r2SCAN meta-GGA gives Hf₄ZnN₂ (Cmcm) a shear modulus of 120 GPa and a Young's modulus of 298 GPa.
r2SCAN+U+rVV10 predicts that spinel Ag₂MoO₄ has a shear modulus of 13 GPa and a Young's modulus of 38 GPa.